Simulation summary

Within a learned potential, on a structure that the potential relaxed and DFT didn't, LiAg3W2O8 (Pnnm, no. 58) is found to have a volume by a learned potential, on a structure that it relaxed and DFT didn't of 12.65 Å³ per atom, a formation energy by a learned potential, on a structure that it relaxed and DFT didn't of -1.616 eV per atom and an energy above rivals by a learned potential, on a structure that it relaxed and DFT didn't of 5 meV per atom.
Ca4Ni23Rh11 (P-3m1, no. 164) was studied in a learned potential, on a structure that the potential relaxed and DFT didn't, where its volume by a learned potential, on a structure that it relaxed and DFT didn't equals 13.64 Å³ per atom, its formation energy by a learned potential, on a structure that it relaxed and DFT didn't equals 0.014 eV per atom and its energy above rivals by a learned potential, on a structure that it relaxed and DFT didn't equals 126 meV per atom.